Simulation summary

RbKCa2F6 in Fm-3m; r2SCAN+D4 (remark: doubtful); harmonic average of the effective mass of holes over crystal directions 3.694 mₑ
Mg6S3Te2Se in P31m, -0.5% biaxial strain in the (0001) plane; PBE; total energy per atom referenced to zero strain 0.321 meV/atom; ⟨σ∥⟩ (tension positive) -0.382 GPa